{"formula": "CoCu2Al3(11-20)", "sg": "No. 156", "case": "d_slab = 6.8 Å", "xc": "vdW-DF-cx", "remark": "doubtful: it includes the strain energy of another functional's geometry", "surface energy [J/m²]": 1.83}